Calculated properties

BaZnCu [P-6m2] was studied in PET-OMat-S (machine-learned potential), where its energy of formation equals -0.13 eV per atom.
Within DFT-PBEsol, Al2LiNaSe4 [I-4, tetragonal] is found to have an energy of formation of -1.02 eV per atom.
Within DFT-r2SCAN, Ti2Li [I4/mmm] is found to have an energy of formation of 0.15 eV per atom.
Ru3TiC2N2 [I4/mmm, tetragonal] was studied in r²SCAN-L (remark: doubtful: it includes the strain energy of another functional's geometry), where its energy of formation equals 0.16 eV per atom.
CuHfSc2 [P4/mmm, tetragonal] was studied in optB88-vdW, where its energy of formation equals -0.14 eV per atom.
Ti2MoHfN4 [Pmmm, orthorhombic] was studied in DFT-r2SCAN, where its energy of formation equals -1.49 eV per atom.
Within DFT-PBEsol, Mg3SeS2 [Cmcm, orthorhombic] is found to have an energy of formation of -1.39 eV per atom.
Within r²SCAN+rVV10, WMo3S4Se4 [P1, triclinic] is found to have an energy of formation of -0.89 eV per atom.
Sn2Cu2Co [P-6m2, hexagonal] was studied in DFT-HSE06, where its energy of formation equals 0.05 eV per atom.
Ir2CoSi6 [P-3m1, trigonal] was studied in TM, where its energy of formation equals -0.52 eV per atom.
Within SOGGA11, YNiIn2 [Cmcm] is found to have an energy of formation of -0.54 eV per atom.
PbSnFe2 [Imm2, orthorhombic] was studied in DFT-PBEsol, where its energy of formation equals 0.16 eV per atom.
Within TM, MgIn2GeN4 [I-42m] is found to have an energy of formation of -0.30 eV per atom.
Within GAM, magnesium aluminum oxide (MgAl2O4) [R3m, rhombohedral] is found to have an energy of formation of -2.36 eV per atom. Measurements on MgAl2O4 (spinel, Fd-3m) find a formation enthalpy of -2307.8 kJ/mol.
Within optB88-vdW, indium monosulfide (InS) [R-3m, rhombohedral] is found to have an energy of formation of -0.64 eV per atom. In experiments on InS (Pnnm), the formation enthalpy is -138.1 kJ/mol (298.15 K).
Ga3AlCO4 [Cc, monoclinic] was studied in DFT (LDA), where its energy of formation equals -1.73 eV per atom.
NiAl4Sn [P4/mmm] was studied in DFT (LDA), where its energy of formation equals -0.21 eV per atom.
HfMo5 [P4/mmm] was studied in DFT-HSE06, where its energy of formation equals -0.03 eV per atom.
Al3InSb3As [R3m, rhombohedral] was studied in DFT-HSE06 (remark: doubtful: it includes the strain energy of another functional's geometry), where its energy of formation equals -0.30 eV per atom.
Within r²SCAN+D3(BJ), SiGeSe4O12 [P-1, triclinic] is found to have an energy of formation of -1.32 eV per atom.
Within r²SCAN+rVV10, NiCu2SiSe2Te2 [C2, monoclinic] is found to have an energy of formation of -0.17 eV per atom.
BiNaSeTe [R3m, rhombohedral] was studied in mBEEF, where its energy of formation equals -0.66 eV per atom.
Cd4HgSSe4 [R3m, rhombohedral] was studied in DFT-r2SCAN, where its energy of formation equals -0.67 eV per atom.
Be2Cd2HgS5 [R3m] was studied in PET-OMat-S+D3(BJ) (machine-learned potential), where its energy of formation equals -0.62 eV per atom.
Cu3MoTi4 [P4mm, tetragonal] was studied in DFT-HSE06, where its energy of formation equals 0.07 eV per atom.
Within WC, YZrPb [P4/nmm] (remark: doubtful: it includes the strain energy of another functional's geometry) is found to have an energy of formation of -0.49 eV per atom.
Rh2MgBaN2 [P4/mmm, tetragonal] was studied in SG4, where its energy of formation equals -0.11 eV per atom.
Within DFT-PBEsol, Al3P2As [I-4m2, tetragonal] is found to have an energy of formation of -0.53 eV per atom.
Within DFT-PBEsol, CuCa2S3 [Immm, orthorhombic] is found to have an energy of formation of -1.44 eV per atom.
WCu2In [P4/mmm] was studied in DFT (LDA), where its energy of formation equals 0.28 eV per atom.
NiMgO2 [P4/mmm, tetragonal] was studied in DFT-r2SCAN, where its energy of formation equals -2.04 eV per atom.
Within DFT-HSE06, CoNiCuAl3 [P3m1] (remark: doubtful: it includes the strain energy of another functional's geometry) is found to have an energy of formation of -0.42 eV per atom.